Q: What does r2SCAN meta-GGA give for an In atom (with a share of the trapped electrons; neighbours O at 2.09, 2.15 and 2.18 Å; nearest metal Zn at 2.79 Å; 1.62 Å from the defect) at an O vacancy (charge 0; the missing O was bonded to 1 In, 1 Ga and 1 Zn; nearest metals In at 1.6 Å, Ga at 1.7 Å, Zn at 1.8 Å, In at 3.7 Å and Zn at 4.0 Å) in low-density a-InGaZnO₄ (ρ = 4.75 g/cm³) (remark: a learned potential made the glass)?
A: The change in s-orbital occupation in the atomic sphere relative to the same atom in the defect-free structure is 0.13.